{"compound": "stannite Cu2CdGeSe4", "space_group": "I-42m", "method": "Boltzmann equation in r2SCAN", "share of the lattice thermal conductivity that is tunnelling between modes at 300 K by the Boltzmann equation in r2SCAN [%]": 2.88, "ratio of the lattice thermal conductivity in r2SCAN at 300 K in the best direction to that in the worst": 1.1, "lattice thermal conductivity in r2SCAN at 300 K in the worst direction [W/(m K)]": 3.85, "mean width of the phonons, as a share of their frequency, in r2SCAN at 300 K [%]": 3.8, "mean lattice thermal conductivity at 300 K by the Boltzmann equation in r2SCAN [W/(m K)]": 4.15}
{"compound": "Si3C2S2", "space_group": "P42/nmc, No. 137", "method": "Boltzmann equation in r2SCAN+D4", "share of the lattice thermal conductivity that is tunnelling between modes at 300 K by the Boltzmann equation in r2SCAN [%]": 0.00, "mean lattice thermal conductivity at 300 K by the Boltzmann equation in r2SCAN [W/(m K)]": 107.14, "mean width of the phonons, as a share of their frequency, in r2SCAN with dispersion forces at 300 K [%]": 0.3, "lattice thermal conductivity in r2SCAN with dispersion forces at 300 K in the worst direction [W/(m K)]": 4.10, "ratio of the best direction's lattice thermal conductivity to the worst's at 300 K by the Boltzmann equation in r2SCAN": 38.74}
{"compound": "CaSn4Te5", "space_group": "I4/mmm, No. 139", "method": "Boltzmann equation in r2SCAN+rVV10", "share of the lattice thermal conductivity that is tunnelling between modes at 300 K by the Boltzmann equation in r2SCAN [%]": 18.24, "ratio of the best direction's lattice thermal conductivity to the worst's at 300 K by the Boltzmann equation in r2SCAN": 2.24, "lattice thermal conductivity in its worst direction at 300 K by the Boltzmann equation in r2SCAN [W/(m K)]": 0.82, "mean width of the phonons, as a share of their frequency, at 300 K by the Boltzmann equation in r2SCAN [%]": 6.00, "mean lattice thermal conductivity at 300 K by the Boltzmann equation in r2SCAN [W/(m K)]": 1.50}
{"compound": "HgIn4P4S", "space_group": "R3m, No. 160", "method": "Boltzmann equation in r2SCAN+rVV10", "share of the lattice thermal conductivity that is tunnelling between modes at 300 K by the Boltzmann equation in r2SCAN [%]": 1.34, "ratio of the best direction's lattice thermal conductivity to the worst's at 300 K by the Boltzmann equation in r2SCAN": 4.38, "lattice thermal conductivity in its worst direction at 300 K by the Boltzmann equation in r2SCAN [W/(m K)]": 1.47, "mean width of the phonons, as a share of their frequency, at 300 K by the Boltzmann equation in r2SCAN [%]": 2.07, "mean lattice thermal conductivity in r2SCAN with dispersion forces at 300 K [W/(m K)]": 4.8}
{"compound": "ordered InSe0.75S0.25", "space_group": "P63mc, No. 186", "method": "Boltzmann equation in r2SCAN+rVV10", "share of the lattice thermal conductivity that is tunnelling between modes at 300 K by the Boltzmann equation in r2SCAN [%]": 1.00, "ratio of the best direction's lattice thermal conductivity to the worst's at 300 K by the Boltzmann equation in r2SCAN": 13.12, "lattice thermal conductivity in its worst direction at 300 K by the Boltzmann equation in r2SCAN [W/(m K)]": 0.85, "mean width of the phonons, as a share of their frequency, at 300 K by the Boltzmann equation in r2SCAN [%]": 0.80, "mean lattice thermal conductivity at 300 K by the Boltzmann equation in r2SCAN [W/(m K)]": 7.68}
{"compound": "In3AsSe6", "space_group": "P-1, No. 2", "method": "Boltzmann equation in r2SCAN+rVV10", "share of the lattice thermal conductivity that is tunnelling between modes at 300 K by the Boltzmann equation in r2SCAN [%]": 19.62, "ratio of the best direction's lattice thermal conductivity to the worst's at 300 K by the Boltzmann equation in r2SCAN": 2.30, "lattice thermal conductivity in its worst direction at 300 K by the Boltzmann equation in r2SCAN [W/(m K)]": 0.58, "mean width of the phonons, as a share of their frequency, at 300 K by the Boltzmann equation in r2SCAN [%]": 3.72, "mean lattice thermal conductivity at 300 K by the Boltzmann equation in r2SCAN [W/(m K)]": 0.91}
{"compound": "SrGe4O9", "space_group": "P321, No. 150", "method": "Boltzmann equation in r2SCAN", "share of the lattice thermal conductivity that is tunnelling between modes at 300 K by the Boltzmann equation in r2SCAN [%]": 29.02, "mean width of the phonons, as a share of their frequency, in r2SCAN at 300 K [%]": 2.1}
{"compound": "La3In2Ga3O12", "space_group": "Ia-3d, No. 230", "method": "Boltzmann equation in r2SCAN", "share of the lattice thermal conductivity that is tunnelling between modes at 300 K by the Boltzmann equation in r2SCAN [%]": 13.19, "ratio of the best direction's lattice thermal conductivity to the worst's at 300 K by the Boltzmann equation in r2SCAN": 1.00, "lattice thermal conductivity in its worst direction at 300 K by the Boltzmann equation in r2SCAN [W/(m K)]": 7.58, "mean width of the phonons, as a share of their frequency, at 300 K by the Boltzmann equation in r2SCAN [%]": 1.54, "mean lattice thermal conductivity at 300 K by the Boltzmann equation in r2SCAN [W/(m K)]": 7.58, "mean lattice thermal conductivity in r2SCAN at 300 K in grains of 20 nm [W/(m K)]": 2.3}